Simulation summary

Within r2SCAN+D3(BJ)-ATM, Ag3 Si1 Te4 (I-42m) is found to have a density of states N(E) averaged over approximately EF ± 0.2 eV of 0.642 states/eV per atom.
TiIrPdCu (F-43m) was studied in DFT-PBEsol, where its density of states N(E) averaged over approximately EF ± 0.2 eV equals 0.324 states/eV per atom, its average electron speed at the Fermi level equals 3.917 10⁵ m/s, its elastic tensor component C11 equals 219.2 GPa, its elastic tensor component C12 equals 222.4 GPa and its elastic tensor component C44 equals 120.9 GPa.
The (100) facet of Cu2 O5 Y2 (C2/m) (11.5 Å film) was studied in DFT-r2SCAN, where its density of states N(E) averaged over approximately EF ± 0.2 eV equals 0.294 states/eV per atom.
Within HSE12, the (10-10) facet of Sc1 Zr8 (P6/mmm) (7.4 Å film) is found to have a density of states N(E) averaged over approximately EF ± 0.2 eV of 1.042 states/eV per atom.
Within DFT (LDA), the (001) facet of Ir1 Rh8 (I4/mmm) (3.8 Å film) is found to have a density of states N(E) averaged over approximately EF ± 0.2 eV of 2.211 states/eV per atom.
Within DFT-r2SCAN, the (100) facet of Au3 In4 Sb2 (Immm) (9.3 Å film) is found to have a density of states N(E) averaged over approximately EF ± 0.2 eV of 0.344 states/eV per atom.
The (001) facet of Co1 Mo1 Ni2 (Cmcm) (8.3 Å film) was studied in r2SCAN+rVV10, where its density of states N(E) averaged over approximately EF ± 0.2 eV equals 0.824 states/eV per atom.
A (110) film of Ti4CuZn (about 10 Å thick, with Ni for the outermost Cu) was studied in DFT-PBEsol, where its density of states N(E) averaged over approximately EF ± 0.2 eV equals 0.997 states/eV per atom, its near-EF spin polarization equals 4.27 % and its largest single-site spin moment (m_max) equals 0.698 μ_B.
The (110) surface of AuAgCuIn3 (C2/m) (14.1 Å film) was studied in DFT-PBEsol, where its density of states N(E) averaged over approximately EF ± 0.2 eV equals 0.361 states/eV per atom.
Within DFT-r2SCAN, the (110) facet of Ir1 Ru2 Sc3 (P4/mmm) (4.5 Å film) is found to have a density of states N(E) averaged over approximately EF ± 0.2 eV of 1.021 states/eV per atom.
Within rev-vdW-DF2, a (001) film of Ba3Ag2Sn2 (about 8 Å thick (on the ordered crystal's own axes)) is found to have a density of states N(E) averaged over approximately EF ± 0.2 eV of 0.904 states/eV per atom.
Within SOGGA, the (001) facet of As2 Ni4 Y1 (P4_2/mnm) (3.7 Å film) is found to have a density of states N(E) averaged over approximately EF ± 0.2 eV of 0.867 states/eV per atom.
SnTaVS6 (Cm) was studied in MS-B86bl (remark: doubtful: the average over energy may be far from the value at the Fermi level itself, and can even change the other way), where its density of states N(E) averaged over approximately EF ± 0.2 eV equals 0.149 states/eV per atom.
A slab model of the (001) surface of Ge4 Ir2 Ni1 (about 11 Å thick (on the ordered crystal's own axes), with Co for the outermost Ir) was studied in DFT-PBEsol, where its density of states N(E) averaged over approximately EF ± 0.2 eV equals 0.573 states/eV per atom.
The (110) facet of Ga1 Ni1 Sc2 (P4/mmm) (6.8 Å film) was studied in r2SCAN+rVV10 (remark: doubtful), where its density of states N(E) averaged over approximately EF ± 0.2 eV equals 0.644 states/eV per atom.
The (001) facet of Cu1 Ge2 Pd8 (Immm) (5.7 Å film) was studied in DFT-r2SCAN, where its density of states N(E) averaged over approximately EF ± 0.2 eV equals 0.828 states/eV per atom.
Within DFT-r2SCAN, the (010) facet of La1 Rh1 Si2 (P2_1/m) (8.2 Å film) is found to have a density of states N(E) averaged over approximately EF ± 0.2 eV of 0.561 states/eV per atom.
The (100) surface of CaZn2AlSi (I-4m2) (6.0 Å film) was studied in DFT-HSE06, where its density of states N(E) averaged over approximately EF ± 0.2 eV equals 0.386 states/eV per atom.
The (10-11) facet of K1 O3 Ru1 (R-3m) (8.9 Å film) was studied in DFT-r2SCAN, where its density of states N(E) averaged over approximately EF ± 0.2 eV equals 0.564 states/eV per atom.
The (10-10) surface of Mg3RhPt2 (P-3m1) (7.6 Å film) was studied in optB88-vdW, where its density of states N(E) averaged over approximately EF ± 0.2 eV equals 0.462 states/eV per atom.
Within mBEEF, a (100) film of BaRhPdSb2 (about 9 Å thick (on the ordered crystal's own axes)) is found to have a density of states N(E) averaged over approximately EF ± 0.2 eV of 0.660 states/eV per atom.
Within r2SCAN+SOC, the (110) facet of α-zirconium monosilicide (Pnma) (9.9 Å film) is found to have a density of states N(E) averaged over approximately EF ± 0.2 eV of 0.398 states/eV per atom.
Within HISS+SOC, the (001) facet of C4 Nb1 Ta4 (I4/m) (8.9 Å film) (remark: doubtful) is found to have a density of states N(E) averaged over approximately EF ± 0.2 eV of 0.267 states/eV per atom.
Hf1 S3 Se1 Ta1 (Pm) was studied in DFT-r2SCAN, where its density of states N(E) averaged over approximately EF ± 0.2 eV equals 0.339 states/eV per atom.
Within r2SCAN+D3(BJ), the (100) facet of Al3 Pd1 (Pnma) (16.8 Å film) is found to have a density of states N(E) averaged over approximately EF ± 0.2 eV of 0.311 states/eV per atom.
The (010) facet of Bi1 Rh1 Sr1 (P2_1/m) (11.3 Å film) was studied in DFT-PBEsol, where its density of states N(E) averaged over approximately EF ± 0.2 eV equals 0.652 states/eV per atom.
The (010) facet of Ge2 Pd2 Pt1 (Cmc2_1) (13.6 Å film) was studied in DFT-r2SCAN, where its density of states N(E) averaged over approximately EF ± 0.2 eV equals 0.245 states/eV per atom.
The (110) surface of Heusler NbCo2Al (Fm-3m) (8.3 Å film) was studied in DFT-PBEsol, where its density of states N(E) averaged over approximately EF ± 0.2 eV equals 0.828 states/eV per atom, its near-EF spin polarization equals 8.98 % and its largest single-site spin moment (m_max) equals 0.469 μ_B.
Within vdW-DF2, the (010) facet of Cu3 Nb2 O8 (P-1) (14.4 Å film) (remark: not the ground state) is found to have a density of states N(E) averaged over approximately EF ± 0.2 eV of 0.469 states/eV per atom, a near-EF spin polarization of -6.18 % and a largest single-site spin moment (m_max) of 0.543 μ_B.
Within rVV10, a sheet of MoReS3Se (P2/m) (1 layer) is found to have a density of states N(E) averaged over approximately EF ± 0.2 eV of 0.530 states/eV per atom.
The (100) surface of LaNi2SnP (P4/nmm) (8.5 Å film) was studied in DFT-r2SCAN, where its density of states N(E) averaged over approximately EF ± 0.2 eV equals 0.686 states/eV per atom.
The (100) surface of GdFe2B2 (I4/mmm) (7.2 Å film) was studied in DFT-r2SCAN, where its density of states N(E) averaged over approximately EF ± 0.2 eV equals 0.441 states/eV per atom, its near-EF spin polarization equals 5.03 % and its largest single-site spin moment (m_max) equals 6.992 μ_B.